Simulation summary

Compound	Space group	Case	Method	Remark	Result	observed
InNi2CoSb	P-6m2	uniaxial strain ∥ [1-100]: -0.75%	PBEsol	-	volume 15.0 Å³/atom	-
Zn4AuBa5	P4/mmm	-	WC	-	formation energy -0.15 eV/atom	-
MnLaSb2	P4/nmm	-	PET-OMat-S (machine-learned potential)	-	shear modulus (Hill average) 33.89 GPa; Young's modulus (Hill average) 81.97 GPa; Poisson's ratio (Hill average) 0.209; longitudinal speed of sound in a polycrystal 3.640 km/s; transverse speed of sound in a polycrystal 2.207 km/s; elastic Debye temperature 244.8 K	-
Hg2PbSTe2	P3m1	-	SG4	-	shear modulus (Hill average) 11.52 GPa; Young's modulus (Hill average) 30.55 GPa; elastic constant C11 64.03 GPa; elastic constant C12 40.77 GPa; elastic constant C13 9.86 GPa; elastic constant C33 37.12 GPa	-
VAsSiO	Pmma	at the lattice parameters of CrAsSiO	SOGGA11	-	net magnetic moment 0.33 μB/atom	-
Pb4CdZnSr4O2S12	P-4	-	PBEsol	-	volume 25.5 Å³/atom	-
C2H6Cd	P21/c	+6.75% [010]/[100] shear strain	HSE06+D3	-	mean distance to the nearest neighbour 1.207 Å; shortest distance from Cd to its first shell of neighbours 2.125 Å; longest distance from Cd to its first shell of neighbours 2.137 Å	-
AlIrU	P-62m	-	N12	-	formation energy -0.69 eV/atom	-
GaNiPdAg	Pmmm	-	PBEsol	doubtful: it relaxed to a cell whose proportions differ from the given one's by over 8%	formation energy -0.26 eV/atom	-
MnFe3Ni12	P4/mmm	-	HSE06	-	net magnetic moment 1.47 μB/atom	-
ZrHf3O8	I-42m	-2% biaxial strain parallel to (001)	r²SCAN	-	static dielectric constant 46.5	-
AgAuCl4	C2/m	+1.5% uniaxial strain along [001]	HSE06+D3	-	lattice constant a 7.486 Å; lattice constant b 6.838 Å; lattice constant c 7.634 Å; density 4.410 g/cm³; mean distance to the nearest neighbour 2.342 Å; shortest distance from Ag to its first shell of neighbours 2.626 Å	-
Ga2Pd9Hf	P4/mmm	-	r²SCAN	-	density 11.72 g/cm³; mean distance to the nearest neighbour 2.736 Å; lattice constant a 3.944 Å; lattice constant c 11.62 Å; mean distance from the Ga site to its 12 nearest neighbours 2.762 Å	-
Ti4CrMoNi2	P4/mmm	-	LDA	-	density of states within about 0.2 eV of the Fermi level 0.905 states/eV per atom	-
GaCuSeS	P-4	-	PBEsol	-	hole mass (harmonic mean over directions) 0.250 m_e	-
Ga2B4N3P3	P3m1	-	r²SCAN	-	computed band gap 0.00 eV	-
Ni3Pt7	C2/m	magnetic moments reversed on every other (010) plane	BEEF-vdW	-	computed band gap 0.00 eV	-
Co4NbTa	P-3m1	P-3m1 ordering, 62% unlike pairs	HSE12s	-	net magnetic moment 1.60 μB/atom	-
Pt2ZrS6	C2/m	uniaxial strain ∥ [010]: -1%	r2SCAN+D3(BJ)	-	volume 20.0 Å³/atom	-
Al3B2P3As2	R3m	-	PET-MAD-S 1.6 (machine-learned potential)	-	lowest optical phonon at the zone centre (negative if imaginary) 70.33 cm⁻¹	-
RhMn3Nb2	P63/mmc	-	PBEsol	-	volume 13.3 Å³/atom	-
La2AgSi	Fm-3m	-	PBEsol	-	lowest optical phonon at the zone centre (negative if imaginary) 72.79 cm⁻¹	-
α-PbO2-type GeO2	Pbcn	-	PBEsol+D3(BJ)	-	computed smallest direct gap 1.915 eV	GeO2 (rutile, P42/mnm): band gap 4.68 eV
GaFePdHf	F-43m	-	WC	not the ground state; doubtful: the run may have ended in a false, metastable or unconverged electronic or spin state	net magnetic moment 0.28 μB/atom	-
Al2Ir3Ta	P63/mmc	-	PBEsol	-	elastic constant C33 370.2 GPa; elastic constant C44 97.93 GPa; Poisson's ratio (Hill average) 0.313; longitudinal speed of sound in a polycrystal 5.065 km/s; transverse speed of sound in a polycrystal 2.643 km/s; elastic Debye temperature 358.6 K	-
Zn4S2SeTe	P4/mmm	-	SevenNet-0 (machine-learned potential)	without LO-TO splitting	highest zone-center phonon frequency 187 cm-1	-
C4O6	P21/c	-	HSE06+BSE	-	binding energy of the lowest direct exciton 1.748 eV; energy of the lowest bright exciton 3.154 eV; onset of strong absorption (10 per μm) 3.032 eV; reflectance at 589 nm 8.146 %; refractive index at 589 nm 1.799	-
V4Os3Co	P4/mmm	-	PBEsol	-	density 13.43 g/cm³; mean distance to the nearest neighbour 2.545 Å; lattice constant a 2.988 Å; lattice constant c 11.54 Å; mean distance from the Os site to its first shell of neighbours 2.709 Å	-
RuPdMgGe2	I-4m2	-	OFR2	doubtful: it includes the strain energy of another functional's geometry	formation energy -0.28 eV/atom	-
Mo2Ru7Co3	Pm	-	PBEsol	-	net magnetic moment 0.03 μB/atom	-
Cr3Te4	R-3	-	r²SCAN	without LO-TO splitting	highest zone-center phonon frequency 308 cm-1	-
InFeMnV	F-43m	-	MACE-MPA-0 (machine-learned potential)	-	shear modulus (Hill average) 55.94 GPa; Young's modulus (Hill average) 145.6 GPa; elastic constant C11 167.8 GPa; elastic constant C12 99.50 GPa; elastic constant C44 77.83 GPa; Poisson's ratio (Hill average) 0.301	-